Computed values

Calculations on tetragonal V3B2 (space group P4/mbm) with r²SCAN yield a thermal pressure coefficient along the a axis at 300 K of 4.4 MPa/K, a thermal pressure slope ∂Pth/∂T along b at 300 K of 4.4 MPa/K and a ∂Pc/∂T at constant strain at 300 K of 3.8 MPa/K. Calculations on tetragonal ordered Mg0.25Zn0.75Se (space group I-42m) with r²SCAN yield a thermal pressure coefficient along the a axis at 300 K of 1.3 MPa/K, a thermal pressure slope ∂Pth/∂T along b at 300 K of 1.3 MPa/K and a ∂Pc/∂T at constant strain at 300 K of 1.3 MPa/K.